Calculated properties

CoAl (space group #221), relaxed (110)[001] shear, constant hydrostatic P = 8 GPa, stress and strain measured from the pressurized state; DFT-r2SCAN (remark: run without spin, though a magnetic state lies lower at the highest stress); length of the most stretched Co–Al bond at 17.5% shear strain 2.671 angstrom; length of the most stretched Co–Al bond at 21% shear strain 2.731 angstrom; length of the most stretched Co–Al bond at 24.5% shear strain 2.794 angstrom; length of the most stretched Co–Al bond at 28% shear strain 2.857 angstrom; length of the most stretched Co–Al bond at 31.5% shear strain 2.920 angstrom; length of the most stretched Co–Al bond at 35% shear strain 2.982 angstrom